Computed values

At the r²SCAN level, an O atom (bonded to 1 In, 1 Ga and 1 Zn at 1.81 to 2.09 Å) in amorphous InGaZnO4 generated with a cooling rate of 3 K/ps (defect-free, melt-quenched sample 3) (remark: such values missed their lab check; a learned potential made the glass) shows a nuclear quadrupole coupling constant C_Q of ¹⁷O of 4.92 MHz and a quadrupole asymmetry parameter η of 0.63.